Calculated properties

According to SevenNet-l3i5 (machine-learned potential), tetragonal Mn2Sb (space group P4/nmm) (-1.6% biaxial strain in the (001) plane) has an energy relative to the unstrained cell of 5.020 meV/atom and a mean in-plane stress, positive in tension of -3.099 GPa.
According to MACE-MPA-0 (machine-learned potential), orthorhombic TaMnB₂ (space group Amm2) (+0.75% biaxial strain in the (010) plane) (remark: doubtful: it relaxed to a cell whose proportions differ from the given one's by over 8%) has an energy relative to the unstrained cell of 1.517 meV/atom and a mean in-plane stress, positive in tension of 3.293 GPa.
According to PET-OMat-S (machine-learned potential), Cu2FeSnS4 (space group Fmm2) (+1.5% biaxial strain in the (100) plane) has an energy relative to the unstrained cell of 3.335 meV/atom and a mean in-plane stress, positive in tension of 1.740 GPa.
According to MACE-MPA-0 (machine-learned potential), KLaSn2O6 (space group P4/mmm) (-1.6% biaxial strain in the (100) plane) has an energy relative to the unstrained cell of 7.420 meV/atom and a mean in-plane stress, positive in tension of -5.592 GPa.
At the PET-MAD-S 1.6 (machine-learned potential) level, a 2D form of hafnium disulfide (HfS₂) (+1% uniaxial strain along a shortest lattice vector) shows an energy relative to the unstrained cell of 0.826 meV/atom and a uniaxial stress, positive in tension of 0.695 N/m.
According to GGA-PBE, orthorhombic HfZr₂TiO₈ (space group Cmm2) (+2.4% biaxial strain in the (001) plane) has an energy relative to the unstrained cell of 13.35 meV/atom and a mean in-plane stress, positive in tension of 7.188 GPa.
At the GGA-PBEsol level, monoclinic Cu₄In₃GaO₈ (space group P2/m) (+2% uniaxial strain along [100]) shows an energy relative to the unstrained cell of 2.106 meV/atom and a uniaxial stress, positive in tension of 2.792 GPa.
At the GGA-PBEsol level, monoclinic InGa₅N₆ (space group Cm) (-0.5% biaxial strain in the (001) plane) shows an energy relative to the unstrained cell of 0.827 meV/atom and a mean in-plane stress, positive in tension of -1.728 GPa.
At the MACE-MPA-0 (machine-learned potential) level, orthorhombic MnNiF₄ (space group Cmmm) (+2.25% biaxial strain in the (100) plane, other dimensions held) shows an energy relative to the unstrained cell of 10.77 meV/atom and a mean in-plane stress, positive in tension of 5.670 GPa.
At the GGA-PBEsol level, KLaAu4O8 (space group I-4) (-1% biaxial strain in the (001) plane) shows an energy relative to the unstrained cell of 1.449 meV/atom and a mean in-plane stress, positive in tension of -1.456 GPa.
At the PET-MAD-S 1.6 (machine-learned potential) level, monoclinic Ni₃Sn₄ (space group C2/m) (+1% uniaxial strain along [010], other dimensions held) shows an energy relative to the unstrained cell of 0.842 meV/atom and a uniaxial stress, positive in tension of 1.496 GPa.
According to PET-OMat-S (machine-learned potential), trigonal ordered Na₀.₇₅Li₀.₂₅S (space group P3m1) (+2% biaxial strain in the (0001) plane) has an energy relative to the unstrained cell of 3.581 meV/atom and a mean in-plane stress, positive in tension of 1.301 GPa.
According to MACE-MPA-0 (machine-learned potential), monoclinic CuMnO₂ (+1.8% shear strain between [001] and [010]) (remark: not the ground state) has an energy relative to the unstrained cell of 0.274 meV/atom and a shear stress of 0.392 GPa.
At the GFN1-xTB (tight binding) level, Ga4NP3 (space group P-4m2) (+4.5% shear strain between [100] and [001]) shows an energy relative to the unstrained cell of 6.026 meV/atom and a shear stress of 2.151 GPa.
According to Stillinger-Weber (force field), Cd4HgS5 (space group I-4m2) (+3% shear strain between [100] and [001]) has an energy relative to the unstrained cell of 2.966 meV/atom and a shear stress of 1.270 GPa.
At the LDA level, ZrTiO4 (space group I-4m2) (-3% biaxial strain in the (001) plane, other dimensions held) shows an energy relative to the unstrained cell of 38.83 meV/atom and a mean in-plane stress, positive in tension of -17.28 GPa.